formula, symmetry, case, method, remark, result
alpha-quartz silicon(IV) oxide, P3221, "vacancy-H pair (V_O–H_i), charge +1, C1 symmetry, local vibrational mode: the highest of 2 found about its light atoms, mainly a stretch of Si-H", RPBE at r²SCAN's lattice, further local modes may be missing, harmonic vibrational wavenumber 2311 1/cm
diamond cubic elemental silicon, -, "N interstitial (N_i), charge 0, Cs symmetry, local vibrational mode: the 3rd highest of 4, mostly of atoms other than the defect's N", DFT-r2SCAN, -, "harmonic vibrational wavenumber 545 1/cm; ω_harm (64-site cell, 1 k-point) 542 1/cm; harmonic frequency with one ²⁸Si atom 1.73 Å from the defect's N replaced by ³⁰Si 536 1/cm"